First-principles data

We ran DFT-r2SCAN on AsLaRh in P63/mmc and found that its heat of formation is -1.26 eV atom⁻¹.

When CaGaPt2 in R-3m is calculated with DFT-r2SCAN, the bandwidth of hyperbolic dispersion is 0.00 eV and the avg. Im ε_inter for λ from 800 to 2500 nm is 35.

We ran DFT-r2SCAN on Ag3BeF5 in I4/mcm and found that its average Bader volume of Ag is 17.1 Å³, its average Bader volume of Be is 1.3 Å³ and its average Bader volume of F is 11.9 Å³.

We ran DFT-r2SCAN on Hg2La in P6/mmm and found that its imaginary dielectric function ε_2 (interband only) at 0.5 eV is 35, its imaginary dielectric function ε_2 (interband only) at 0.75 eV is 33, its imaginary dielectric function ε_2 (interband only) at 1 eV is 34, its imaginary dielectric function ε_2 (interband only) at 1.25 eV is 26, its imaginary dielectric function ε_2 (interband only) at 1.5 eV is 25 and its imaginary dielectric function ε_2 (interband only) at 2 eV is 16.

We ran r2SCAN+rVV10 on Br2Cl2K2Pd in Cmmm and found that its electron effective mass along [100] is 0.47 mₑ, its conduction-band effective mass along b is 0.71 mₑ and its electron effective mass m_e* along the c direction is 6.9 mₑ.

We ran r2SCAN+rVV10 on CsTbS2 in P63/mmc and found that its B/G is 1.69, its longitudinal acoustic velocity is 4.07 km s⁻¹, its transverse sound velocity is 2.34 km s⁻¹, its average elastic wave velocity v_m is 2.60 km s⁻¹, its T_D is 253 K and its κ_ph,min is 0.52 W/(m·K).

We ran r2SCAN+U on NiO8Ru2Tl in C2/m and found that its volume magnetization μ_0M is 0.063 T and its spin polarization at E_F is 100 %.

When BiI6Nd in C2 is calculated with r2SCAN+rVV10 shifted to the HSE06 gap, the zero-frequency electronic refractive index is 2.31, the ε_∞ is 5.33, the n at 589 nm is 2.48, the birefringence Δn at long wavelengths is 0.035, the optical birefringence at 589 nm is 0.049 and the Abbe number V_d is 10.

We ran DFT-r2SCAN on La5N6Y in C2/m and found that its energy separation ΔE to the next valence band is 0.01 eV.

When filled skutterudite NdOs4P12 is calculated with DFT-r2SCAN, the G is 120 GPa, the elastic modulus (E) is 297 GPa, the transverse contraction ratio is 0.24, the ρ is 7.98 g/cm^3, the bulk modulus is 188 GPa and the universal anisotropic index is 0.00.

When AlTe3Y4 in Cmmm is calculated with r2SCAN+rVV10 (remark: metallic, and in good metals electrons carry most of the heat), the B/G is 1.88, the longitudinal acoustic velocity is 4.31 km s⁻¹, the transverse sound velocity is 2.41 km s⁻¹, the average elastic wave velocity v_m is 2.68 km s⁻¹, the T_D is 260 K and the κ_ph,min is 0.54 W/(m·K).

When AsGe2Pd8 in C2/m is calculated with DFT-r2SCAN, the imaginary dielectric function ε_2 (interband only) at 0.5 eV is 50, the imaginary dielectric function ε_2 (interband only) at 0.75 eV is 30, the imaginary dielectric function ε_2 (interband only) at 1 eV is 26, the imaginary dielectric function ε_2 (interband only) at 1.25 eV is 24, the imaginary dielectric function ε_2 (interband only) at 1.5 eV is 22 and the imaginary dielectric function ε_2 (interband only) at 2 eV is 19.